Simulation summary

Formula & Space group & Case & Method & Remark & Result \\
\hline
monoclinic Ga$_{2}$AlP$_{3}$ & Cm & - & PET-OMat-S+D3(BJ) (machine-learned potential) & - & E$_{f}$ -0.46 eV per atom \\
chalcopyrite LiGaTe$_{2}$ & - & - & r2SCAN meta-GGA & - & bulk modulus B$_{0}$ 30 GPa \\
trigonal ordered In$_{0.75}$Ga$_{0.25}$Se & P3m1 & - & PBE+D3(BJ) & - & lattice parameter a 3.962 Å; unit-cell edge length c 16.60 Å; ρ$_{calc}$ 5.372 g cm⁻³; mean NN distance 2.616 Å; shortest Ga–X distance (X in the first shell) 2.539 Å; distance from Ga to its farthest first-shell neighbor 2.627 Å \\
trigonal ordered In$_{0.25}$Ga$_{0.25}$Al$_{0.5}$P & P3m1 & ordering with P3m1 symmetry, 30% of pairs unlike & DFT (PBE) & doubtful: it includes the strain energy of another functional's geometry & E − E(P3m1 order, 40% unlike pairs) 0.201 meV per atom \\
Co2Ni2Cu & R-3m & +1.5% biaxial strain in the (0001) plane & DFT (PBEsol) & - & magnetic moment per atom 0.90 Bohr magnetons per atom \\
In2Si2O7 & C2/m & +3% biaxial strain in the (100) plane & DFT (PBE) & - & theoretical E$_{g}$^dir 2.880 eV \\
monoclinic ordered Sn$_{0.75}$Ge$_{0.25}$S & Cm & - & DFT-LDA & doubtful: it includes the strain energy of another functional's geometry & E$_{f}$ -0.34 eV per atom \\
cubic BaTaO$_{3}$ & Pm$\bar{3}$m & - & WC & - & D(E) averaged from about 0.2 eV below to about 0.2 eV above E$_{F}$ 0.240 states/eV per atom \\